Calculated properties

Task: estimate the r2SCAN+rVV10 result for Cd4CsAs3 in R-3m, #166.
Answer: wavelength (dip in reflectance) 560 nm and reflectance (dip in reflectance) 32 %

Task: estimate the r2SCAN+U result for ReFe3Sr4O12 in Im-3m, #229.
Answer: largest spin moment within a sphere 3.90 μB

Task: estimate the DFT-r2SCAN result for SrRh3Si2 in P6/mmm.
Answer: interband ε2 (0.5 eV) 20, interband ε2 (0.75 eV) 11, interband ε2 (1 eV) 15, interband ε2 (1.25 eV) 26, interband ε2 (1.5 eV) 20 and interband ε2 (2 eV) 14

Q: What does DFT-r2SCAN give for GdLa2SbO7 in Imma, #74?
A: The mean electron effective mass is 0.56 electron masses.